First-principles data

According to r2SCAN+rVV10, Hg3In2Se6 (R3) has a modulus of rigidity (G) of 13 GPa and an E of 34 GPa.

According to r2SCAN+U, Zn2FeGaTi2(PO4)6 (R3) has a modulus of rigidity (G) of 59 GPa and an E of 156 GPa.

According to r2SCAN+rVV10, NaBiO2 (C2/c) has a modulus of rigidity (G) of 26 GPa and an E of 67 GPa.

According to r2SCAN+rVV10, trirutile-type magnesium bismuthate has a modulus of rigidity (G) of 70 GPa and an E of 181 GPa.